Simulation summary

With r²SCAN, we obtain for a Ga atom (bonded to 5 O; 3.79 Å from the defect) at interstitial H (charge +1; as a hydroxyl; nearest metals Ga at 2.5 Å, Ga at 2.6 Å, Ga at 2.6 Å, Ga at 3.1 Å and Ga at 3.2 Å) in amorphous multicomponent oxide with In, Ga and Zn cations in a mole ratio of 1:4:1 (remark: not checked against measurements; a learned potential made the glass; without the cell's charged background, about 0.2 eV higher per unit of positive charge; with the core hole its sign may differ) an initial-state chemical shift of the Ga 1s binding energy from its mean in the defect-free film of -0.01 eV and a Ga 1s binding energy shift in the initial-state approximation, relative to the same atom without the defect of 0.06 eV.
Calculations on a Ga atom (bonded to 4 O; 3.84 Å from the defect) at an O vacancy holding one H (charge -1; as H on metal; the missing O was bonded to 3 Ga; nearest metals Ga at 1.8 Å, Ga at 1.8 Å, Ga at 2.0 Å, Ga at 3.3 Å and Ga at 3.6 Å) in amorphous In-Ga oxide (In:Ga = 1:5) with r²SCAN (remark: not checked against measurements; a learned potential made the glass; metals trap two of the electrons, and in HSE06 such forms are almost never as stable as charge +1; without the cell's charged background, about 0.2 eV higher per unit of positive charge; with the core hole its sign may differ) yield an initial-state chemical shift of the Ga 1s binding energy from its mean in the defect-free film of 0.11 eV and a Ga 1s binding energy shift in the initial-state approximation, relative to the same atom without the defect of -0.05 eV.
Calculations on a Ga atom (bonded to 5 O; 3.49 Å from the defect) at an O vacancy (charge +2; the missing O was bonded to 1 In and 2 Ga; nearest metals Ga at 2.1 Å, Ga at 2.4 Å, Ga at 2.8 Å, In at 3.2 Å and Ga at 3.4 Å) in non-crystalline In-Ga oxide of metal composition In:Ga = 1:2 with r²SCAN (remark: not checked against measurements; a learned potential made the glass; includes a lasting rearrangement of the glass; without the cell's charged background, about 0.2 eV higher per unit of positive charge; with the core hole its sign may differ) yield an initial-state chemical shift of the Ga 1s binding energy from its mean in the defect-free film of 0.37 eV and a Ga 1s binding energy shift in the initial-state approximation, relative to the same atom without the defect of -0.01 eV.
With r²SCAN, we obtain for a Ga atom (bonded to 4 O; 3.73 Å from the defect) at an O vacancy holding one H (charge +1; as H on metal; the missing O was bonded to 2 Ga and 1 Zn; nearest metals Ga at 1.8 Å, Zn at 2.1 Å, Ga at 2.7 Å, Ga at 3.6 Å and Ga at 3.6 Å) in non-crystalline Ga-Zn oxide of metal composition Ga:Zn = 2:1 (remark: not checked against measurements; a learned potential made the glass; without the cell's charged background, about 0.2 eV higher per unit of positive charge; with the core hole its sign may differ) an initial-state chemical shift of the Ga 1s binding energy from its mean in the defect-free film of 0.47 eV and a Ga 1s binding energy shift in the initial-state approximation, relative to the same atom without the defect of 0.16 eV.
With r²SCAN, we obtain for a Ga atom (with a share of the trapped electrons; neighbours O at 1.87, 1.96 and 1.98 Å; nearest metal Ga at 2.68 Å; 1.61 Å from the defect) at an O vacancy (charge 0; the missing O was bonded to 3 Ga; nearest metals Ga at 1.6 Å, Ga at 1.8 Å, Ga at 2.1 Å, Ga at 3.1 Å and Ga at 3.3 Å) in am-Ga2O3 (remark: not checked against measurements; a learned potential made the glass; with the core hole its sign may differ) an initial-state chemical shift of the Ga 1s binding energy from its mean in the defect-free film of -0.20 eV and a Ga 1s binding energy shift in the initial-state approximation, relative to the same atom without the defect of -0.20 eV.
With r²SCAN, we obtain for a Ga atom (bonded to 5 O; 2.95 Å from the defect) at an O vacancy with one H 4.0 Å away (charge -1; as H on metal; the missing O was bonded to 2 Ga and 2 Zn; the metals nearest to the vacant site are Ga at 1.3 Å, Zn at 1.8 Å, Zn at 2.1 Å, Zn at 3.2 Å and Zn at 3.4 Å) in non-crystalline Ga-Zn oxide of metal composition Ga:Zn = 1:1 (remark: not checked against measurements; a learned potential made the glass; metals trap two of the electrons; without the cell's charged background, about 0.2 eV higher per unit of positive charge; with the core hole its sign may differ) an initial-state chemical shift of the Ga 1s binding energy from its mean in the defect-free film of -0.38 eV and a Ga 1s binding energy shift in the initial-state approximation, relative to the same atom without the defect of -0.04 eV.